1. PdNiTe [Pnma, orthorhombic]: GGA-PBEsol heat of formation -0.28 eV per atom